First-principles data

optB86b-vdW gives monolayer MoS2 on a polar monolayer of CuInP2Se6 (2×2 on 1×1 cells, the polar layer strained to fit, the polar layer's dipole towards MoS2, which lies on its side with the Cu) (remark: not checked against measurements) an interlayer binding energy per unit area of 21.97 meV Å⁻², a d_int (distance between the layers' facing atomic planes) of 3.280 Å and a change in electrostatic potential from the vacuum below to the vacuum above of 0.220 V.
ωB97M-V//ωB97X-D3(BJ) predicts that gaseous ZnEt2(NH3) (name: amminediethylzinc) (remark: not checked against measurements; more diffuse functions might bind the anion more; the ion is at best metastable) has a negative-ion vertical detachment energy (ion made up of loosely held fragments) of 0.20 eV.